Computed values

r2SCAN meta-GGA gives an In atom (neighbours O at 2.04, 2.08, 2.19 and 2.28 Å; nearest metal Ga at 2.83 Å; 1.82 Å from the defect) with the most spin in its sphere at an O vacancy (charge +1; the missing O was bonded to 2 In and 1 Ga; nearest metals In at 1.8 Å, Ga at 2.0 Å, Zn at 3.0 Å, In at 3.1 Å and Ga at 3.4 Å) in amorphous InGaZnO4 with a low mass density of 4.75 g cm⁻³ (remark: a learned potential made the glass; this form is never the stable one in HSE06) a net s spin on the atom (in its PAW sphere) of 0.061 electrons, a net p spin on the atom (in its PAW sphere) of 0.075 electrons and a net d spin on the atom (in its PAW sphere) of 0.013 electrons.
RPBE predicts that the Pd adatom on Pd-terminated Fe2P-type Pd2Si(10-11) (ideal cut, lowest-energy termination) (remark: the same calculation in r2SCAN missed its lab check on pure metals' adatoms; the crystal distorts easily, so it may depend on the cell; the path runs obliquely to this direction) has a migration barrier (along [010]) of 0.91 eV and a migration barrier (across [010]) of 0.91 eV.
DD-r²SCAN gives a P-on-Al substitution in alpha-Al2O3 (spin state with total moment 1 μB for defect charge -1 and 0 μB for defect charge -2) a mass-weighted displacement ΔQ between the charge states (-1/-2) of 3.75 amu^½ Å and a largest displacement of an atom between the charge states (-1/-2) of 0.53 Å.
PBEsol ΔSCF on HSE06 geometries gives a Si atom (bonded to 3 N at 1.83 to 1.91 Å; 0.0 Å from the defect's centre; 6.9 Å into the amorphous Si3N4 from the interface) at a Si dangling bond (backed by three N) (charge -1; 6.9 Å into the amorphous Si3N4 from the interface) in a stack of SiO2 on Si3N4 (remark: atoms' shifts narrowly missed their lab check; one small model of the interface; the frozen core made Si's shifts 12% too large in test molecules) a core-level Si 2p binding-energy shift (relative to the mean line inside the amorphous Si3N4 without the defect) of -2.21 eV, an initial-state part of the Si 2p shift (relative to the mean line inside the amorphous Si3N4 without the defect) of -1.79 eV and a final-state (screening) part of the Si 2p shift (relative to the mean line inside the amorphous Si3N4 without the defect) of -0.42 eV.
rev-vdW-DF2 predicts that Ti(CH3)2Cp adsorbed on Si-terminated TiSi(210) (axes b < c < a) has a net Bader charge on the adsorbate of -0.15 e, a work function change on adsorption (one adsorbate per 0.97 nm²) of -0.72 eV and a highest harmonic wavenumber of the adsorbate of 3154 cm-1.
ωB97M-V//ωB97X-D3(BJ) predicts that Rh(CH2CHCH2)(CO)2 + HCl → RhH(CH2CHCH2)Cl(CO)2 (gas phase, oxidative addition) (remark: this method missed its lab check on activation energies) has an activation enthalpy at 298 K (from separated reactants, singlet path) of 55.6 kJ/mol.
r²SCAN on HSE06 geometries predicts that interstitial H in α-quartz SiO2 (space group P3221) (charge 0, spin 1/2, about C2 symmetry, nucleus: O with 2 Si at 1.61 Å, 2.72 Å from the atom with the most spin, mean of 2 alike) (remark: this charge is never the stable one; in a test radical the isotropic part was over 25% off the all-electron value) has an isotropic ¹⁷O hyperfine coupling a of -1.80 MHz and an axial ¹⁷O hyperfine coupling b (A∥ = a + 2b) of -1.99 MHz.
r²SCAN+rVV10 gives the band of the symmetric Ru-O stretch of O bonded to C and three Ru (mixed with the skeletal bend at Ru bonded to O and 9 Ru; motion of the slab's own bonds; one mode per cell) at the reacting site before the step OMe* + H* → MeOH (earlier: MeOH dissociates at a bond to H) on clean (0001) surface of ruthenium (1.0 nm² supercell) (remark: not checked against measurements) an infrared intensity (per cell, field normal to the surface) of 0.5 km/mol.
r²SCAN+rVV10 predicts that the ligand transfer F* + HCOOH → HCOO* + HF, which hands HCOO to a top Hf atom (originally bonded to 5 F and 1 O) on a-HfO2 with 6.7 F/nm² (surface unit cell of 1.19 nm²) (remark: one patch of a glass that a learned potential made; the surface is metastable, as it has a lower form) has a length of the new O-Hf bond in the product of 2.14 Å.
HSE06 hybrid DFT gives C at an interstitial site in B-Nb2O5 (Δμ_i = 0 for all elements, relative to the elemental phases) (remark: a lower state may be missing; not checked against measurements) a formation energy with Fermi level in mid gap of -1.65 eV, a most stable charge with Fermi level in mid gap of 4 e, a formation energy with Fermi level at valence band top (charge +4) of -10.00 eV, a formation energy with Fermi level at valence band top (charge +3) of -6.60 eV and a formation energy with Fermi level at valence band top (charge 0) of 4.28 eV.
PBEsol on r²SCAN geometries gives gold in place of an titanium atom in amorphous TiN (average over sites) (remark: not checked against measurements; a learned potential made the glass; other atoms move most in some hops; some hops don't start from their lowest state; sites were chosen for an easy hop of the host's atom) a barrier to hop into a neighbouring Ti vacancy of 0.14 eV.
transition-state theory with Eckart tunneling on r²SCAN-D4//ωB97X-D3(BJ) (ωB97X-V for some structures) gives the gas-phase reaction MoOCl4 + Si(OH)(OSiH3)3 → Mo(OSi(OSiH3)3)(OH)Cl4 (second reactant: a molecular model of a lone silanol; surface modeled: silica) (remark: not checked against measurements) a log10 of the rate constant in cm³ molecule⁻¹ s⁻¹ (100 °C, high-pressure limit) of -25.9, a log10 of the rate constant in cm³ molecule⁻¹ s⁻¹ (200 °C, high-pressure limit) of -24.0, a log10 of the rate constant in cm³ molecule⁻¹ s⁻¹ (300 °C, high-pressure limit) of -22.8 and a log10 of the rate constant in cm³ molecule⁻¹ s⁻¹ (400 °C, high-pressure limit) of -21.9.